crystal & symmetry & method & bulk modulus [GPa] \\
\hline
Al$_4$Co & R-3m, No. 166 & PET-OMat-S (machine-learned potential) & 100 \\
AuCo$_2$MnN & P4/mmm, No. 123 & DFT-PBEsol & 214 \\
AsCuTe & P-3m1, No. 164 & DFT-PBEsol & 66 \\
Si$_7$Sn$_5$ & P3m1, No. 156 & DFT-PBEsol & 63 \\